| Formula | Space group | Case | Method | Remark | Result |
|---|---|---|---|---|---|
| α-quartz silica | - | Zr_Si-O_i complex, charge +1, spin 1/2, about C1 symmetry, nucleus: Zr with 6 O at 1.89 to 2.52 Å, part of the defect, 2.32 Å from the atom with the most spin | r2SCAN on HSE06 geometries | the isotropic part is numerically unsure by about 3 MHz; the isotropic part lacks core polarization; in a test radical the isotropic part was over 25% off the all-electron value | isotropic ⁹¹Zr HFCC 3.46 MHz |
| uncovered Ag(111) surface | - | reaction H2 → H* + H* (dissociative adsorption), surface supercell of 1.15 nm² | rev-vdW-DF2//r2SCAN+rVV10 | not checked against measurements | energy of adsorption before reaction, with negative values for bound states -0.02 eV; energy of reaction, from isolated reactants to product 0.70 eV; E_rxn at the most stable site found (product vs. separated reactants) 0.38 eV |
| amorphous Ga-Zn oxide (Ga:Zn = 2:1) | - | O atom (bonded to 2 Ga and 1 Zn; 2.41 Å from the defect) at interstitial H (charge +1; as a hydroxyl; nearest metals Ga at 2.3 Å, Ga at 2.5 Å, Ga at 2.5 Å, Ga at 2.7 Å and Zn at 2.8 Å) | HSE06 on r2SCAN geometries | such values missed their lab check; a learned potential made the glass; includes a lasting rearrangement of the glass | C_Q(¹⁷O) 5.35 MHz |
| ordered inverse spinel zinc orthostannate | No. 91 | Ti_Zn, 4a site, 6-fold coordinated by O, average neighbour distance 2.13 Å, with elemental reservoirs | r2SCAN with HSE06 band edges | not checked against measurements | energy of defect formation with the Fermi level at the gap centre -5.68 eV; most stable charge state with the Fermi level at midgap 2 e |